dissociative electron attachment to gas-phase B(SiH3)2 forming SiH3⁻ and B(SiH3) by ωB97M-V//ωB97X-D3(BJ) (remark: not checked against measurements; a structure keeps a stray imaginary mode) => minimum energy thermochemically required for the reaction at 0 K 1.85 eV
the gas-phase dissociative electron attachment e⁻ + IrFCl3 → IrFCl2⁻ + Cl by PBE0-D3(BJ)//ωB97X-D3(BJ) (remark: not checked against measurements) => minimum energy thermochemically required for the reaction at 0 K -0.63 eV